Calculated properties

With r²SCAN+rVV10, we obtain for monoclinic Mg$_{2}$Fe$_{2}$Se$_{5}$ [C2] a mean atomic volume of 24.1 Å3/atom.
With r2SCAN, we obtain for cubic SrLa [Pm-3m] a mean atomic volume of 45.4 Å3/atom.
With PBEsol, we obtain for the (101) surface plane of monoclinic Zr$_{4}$CrCo$_{3}$As$_{4}$ [Pm] a specific surface energy of 2.02 J m⁻².
With r²SCAN+rVV10, we obtain for LaMgAsS4 [C2] a formation enthalpy of -1.44 eV per atom.